Computed values

| formula | symmetry | method | enthalpy of formation [eV atom⁻¹] |
|---|---|---|---|
| ZnNiHfO4 | Imma | r2SCAN+U | -2.4 |
| Y2AgZn7 | P-4m2 | DFT (r2SCAN) | -0.3 |
| Ti2IrPdAl2 | P-6m2 | DFT (r2SCAN) | -0.8 |
| TbFe4Al8 | I4/mmm | DFT (r2SCAN) | -0.4 |